Crystal & Symmetry & Case & Method & N(E) within ~0.2 eV of E$_F$ [states/eV per atom] \\
\hline
RhZn2Ga & P63/mmc & (0001) surface, 15.8 Å film & PBEsol & 0.467 \\